Task: estimate the RPBE result for Si dangling-bond defect of the N_2O≡Si type near the interface of Si4O5N2 on Si(001) (1.9 Å into the amorphous Si4O5N2 from interface 1, total charge 0, reaction: Si-H + HCl → Si-Cl + H2) (remark: one path at one site in one model; not checked against measurements).
Answer: E_rel of the initial state (ref. charge-neutral passivated site alone and free HCl) 0.38 eV, E(TS) w.r.t. isolated passivated site (q = 0) + gas-phase HCl 2.19 eV, energy of the final state with respect to the neutral passivated site alone and a free HCl molecule 0.10 eV and reaction energy ΔE_r with non-interacting reactants and non-interacting products -0.08 eV

Task: estimate the RPBE result for Si dangling-bond defect backed by Ge, O and Si, one each, near the interface of HfO2/SiO2 on Si0.75Ge0.25(001) strained to Si (0.6 Å into the Si0.75Ge0.25 from interface 1, the upper (001) face of Si0.75Ge0.25 against SiO2, total charge 0, reaction: Si-H + HCl → Si-Cl + H2) (remark: one path at one site in one model; an end point may not be fully relaxed; not checked against measurements).
Answer: E_rel of the initial state (ref. charge-neutral passivated site alone and free HCl) -0.09 eV, E(TS) w.r.t. isolated passivated site (q = 0) + gas-phase HCl 2.73 eV, energy of the final state with respect to the neutral passivated site alone and a free HCl molecule 0.62 eV and reaction energy ΔE_r with non-interacting reactants and non-interacting products 0.07 eV